First-principles data

Crystal & Space group & Theory & Remark & ΔHf [eV/atom] \\
\hline
Hf2TaC3 & P-3m1 & RPA@r2SCAN & doubtful: it includes the strain energy of another functional's geometry & -0.98 \\
orthorhombic ordered AlSb0.2As0.8 & Immm, no. 71 & SCAN & doubtful: it includes the strain energy of another functional's geometry & -0.18 \\
rhombohedral ordered In2S0.5Se1.5Te & R3m, no. 160 & HSE06+D3(BJ) & - & -0.52 \\
ScVO4 & P2/c & r2SCAN+D3(BJ)-ATM & - & -3.11 \\